Calculated properties

When BiGa2Sb in P-4m2, #115 is calculated with mBEEF (remark: doubtful: the cell isn't fully relaxed), the mixing energy relative to GaSb and GaBi in the F-43m structure is 4.202 meV per atom.